Formula, Space group, Case, Method, Remark, Result
TaN, P-62m, Be migration by the interstitial mechanism, r²SCAN, not checked against measurements; may not be converged with the cell's size, solution energy at the highest saddle (against bulk Be) 5.95 eV
TiB₂, "P6/mmm, no. 191", Beᵢ diffusion, optB86b-vdW on r2SCAN geometries, not checked against measurements; may not be converged with the cell's size, solution energy at the highest saddle (against bulk Be) 6.38 eV
Ta, Im-3m, Be migration by the interstitial mechanism, RPBE on r2SCAN geometries, not checked against measurements, solution energy at the highest saddle (against bulk Be) 2.67 eV
Zr, "P6₃/mmc, no. 194", Mnᵢ diffusion, optB86b-vdW on r2SCAN geometries, not checked against measurements, solution energy at the highest saddle (against bulk Mn) 1.48 eV